Simulation summary

Calculations on interstitial Fe in ZnSe (q = +1, spin state 2S = 3) with r2SCAN meta-GGA yield a distance from Fe to Zn (the 3 nearest Zn) of 2.60 Å, a stretching force constant between Fe and Zn (the 3 nearest Zn) of 2.3 eV/Å², a distance from Fe to Zn (the 4th nearest Zn) of 2.65 Å, a stretching force constant between Fe and Zn (the 4th nearest Zn) of 2.2 eV/Å², a distance from Fe to Se (the 3 nearest Se) of 2.75 Å and a stretching force constant between Fe and Se (the 3 nearest Se) of 0.7 eV/Å².